Calculated properties

| crystal | system | theory | remark | substitution energy [eV] |
|---|---|---|---|---|
| hafnon (hafnium(IV) silicate) | Hf-site Sb (SbHf), 1 of 6 replaced | PET-OMat-S (machine-learned potential) | - | 8.27 |
| spinel sodium wolframate | W-site Mo (MoW), 1 of 4 replaced | vdW-DF | doubtful: it includes the strain energy of another functional's geometry | 0.77 |